When HfSiGe$_2$O$_8$ (space group P$\bar{1}$, no. 2) (ordered P$\bar{1}$ structure with 50% unlike-atom pairs) is calculated with LDA (remark: doubtful: it includes the strain energy of another functional's geometry), the energy relative to the C2/m order with 67% unlike pairs is 15.66 meV/atom.